Calculations on Cl substituting for S (next to 1 Pt and 2 Sn) in Sn2PtS6 (C2/m) (1 in 18) with MS2 (remark: doubtful: it includes the strain energy of another functional's geometry) yield a substitution energy of 0.4 eV.
Calculations on the (100) facet of Ca₃Ag₂F₈ (No. 10) (film thickness 13.3 Å) with DFT-HSE06 yield an ionization potential of 6.8 eV.
With DFT-PBEsol, we obtain for a neutral Sn self-interstitial (Snᵢ) in AuSn₂Sb (No. 160) (28-atom supercell) (remark: doubtful: the cell, or its vacuum, may be too small for this result) a largest shift of a host atom of 1.989 Å.
Calculations on the (11-20) surface of Ba2AuO2Br (R-3m) (6.4 Å film) with DFT-r2SCAN yield an ionization potential of 3.6 eV.
Calculations on a neutral O vacancy (next to 1 In and 1 Ti) in Ba3Ti2InO9 (P-3m1) (30-atom cell, from the pure elements) with MS0 (remark: doubtful: it includes the strain energy of another functional's geometry) yield a formation energy of 0.3 eV.
With DFT-r2SCAN, we obtain for the (100) facet of tetragonal Sr₂FeMoO₆ (No. 87) (film thickness 5.5 Å) a magnetic moment of 0.4 μB/atom.
Calculations on the (001) facet of MgPd₂As (No. 63) (film thickness 10.8 Å) with DFT-r2SCAN yield a work function of 4.0 eV.
Calculations on a Sb dopant on a Pt site (Sb(Pt)) in alpha-Pt₂Si (x_Sb = 6.25%) with DFT-PBEsol yield a density of states within about 0.4 eV of the Fermi level of 0.373 states/eV per atom.
Calculations on YSc₂AlC (No. 123) with WC yield a density of states within about 0.4 eV of the Fermi level of 0.464 states/eV per atom.
As measured, undoped InN (P63mc) has a band gap of 0.68 eV (300 K, direct). Calculations on a Ta dopant on an In site (Ta(In)) in InN (1-in-18 replacement) with DFT-r2SCAN yield a computed widest gap near the Fermi level of 0.250 eV and a computed gap between filled and empty levels of 0.000 eV.
Calculations on Si₆Ge₅C (No. 157) with GFN1-xTB (tight binding) yield a volume of 21 Å³/atom.
Calculations on the (110) facet of TiTa₄Mo₅ (No. 123) (film thickness 9.0 Å) with DFT-PBEsol yield a work function of 4.7 eV.
Calculations on the (100) facet of CeS₂ (No. 129) (film thickness 16.0 Å) with r²SCAN+SOC (remark: doubtful: it includes the strain energy of another functional's geometry) yield a surface energy of 0.3 J/m2.
With HSEsol+SOC, we obtain for a (100)-oriented film of NiAu₅ (~13 Å thick ({100} of the parent tetragonal lattice), outermost Au replaced by Cu) (remark: doubtful) a work function of 4.7 eV.
With AM05, we obtain for the (101̄0) facet of Ti₃Pd₃Ge₂Si (No. 189) (film thickness 17.0 Å) (remark: doubtful: it includes the strain energy of another functional's geometry) a surface energy of 2.3 J/m2.
Calculations on SrPdInGa₃ (No. 63) with DFT-r2SCAN yield a formation energy of -0.5 eV/atom.
With TM, we obtain for a neutral vacant Mn site (Vac(Mn)) (4-fold site) in Cr₃Mn₃O₈ (No. 12) (28-atom supercell) (remark: not the ground state) a net spin moment of the cell of 39 μB and a largest spin moment on one atom of 4.378 μB.
With DFT-r2SCAN, we obtain for a Pb dopant on an Al site (Pb(Al)) (3-fold site) in Sr₅Al₅Sn (No. 187) (1-in-20 replacement) a density of states within about 0.4 eV of the Fermi level of 0.320 states/eV per atom.
With DFT-PBEsol, we obtain for the (110) surface of Ag2BiSbSe4 (Imma) (5.7 Å film) a computed smallest direct gap of 0.933 eV.
With BEEF-vdW, we obtain for the (101̄1) facet of hcp Ag (film thickness 10.9 Å) a density of states within about 0.2 eV of the Fermi level of 0.297 states/eV per atom.
With DFT (LDA), we obtain for ZrTi₂V₃C₆ (No. 12) a density of states within about 0.4 eV of the Fermi level of 0.411 states/eV per atom.
With GW (G0W0 from r²SCAN), we obtain for a neutral interstitial F atom (Fᵢ) in K₃Ta₂NbO₉ (No. 65) (30-atom supercell) a computed widest gap near the Fermi level of 2.806 eV and a computed gap between filled and empty levels of 2.806 eV.
With DFT (LDA), we obtain for ordered CdS₀.₇₅Te₀.₂₅ (No. 8) (remark: doubtful: the gap is so narrow that the bands may be inverted) an electron effective mass of 0.07 m_e.
With DFT-PBEsol, we obtain for Ti₁₂Zn₃Sn (No. 229) a formation energy of -0.2 eV/atom.